Q: What does PBE+D3(BJ) give for I-AuBr (remark: without LO-TO splitting)?
A: The maximum zone-center phonon frequency (no LO-TO splitting) is 237 cm-1.

Task: estimate the r²SCAN result for Sr$_{3}$HfTi$_{2}$O$_{9}$ [No. 123] ([001] axis strained uniaxially by +1.2%).
Answer: harmonic mean of the directional hole effective masses 1.434 m_0, elastic strain energy 1.631 meV/atom and σ (uniaxial, tension positive) 3.642 GPa